First-principles data

a-InGaZnO4 (cooling rate 270 K/ps), O atom (bonded to 2 In and 2 Zn; 2.84 Å from the defect) at an O vacancy holding two H (charge +2; as one H on metal and a hydroxyl; the missing O was bonded to 1 In, 1 Ga and 2 Zn; nearest metals Ga at 1.8 Å, In at 2.1 Å, Zn at 2.4 Å, Zn at 2.5 Å and In at 3.5 Å) | HSE06 on r²SCAN geometries (remark: such values missed their lab check; a learned potential made the glass) | ¹⁷O quadrupole coupling constant (C_Q) 1.53 MHz